Calculated properties

polar Pca2₁ phase of ZrO2 with 6.25 cat.% Sn, film orientation (001), 0% biaxial strain, Zr30Sn2O64 simulation cell, one quasi-random structure by r2SCAN+rVV10 (remark: not checked against measurements) => lattice constant a 5.275 Å, lattice constant b 5.057 Å, lattice constant c 5.084 Å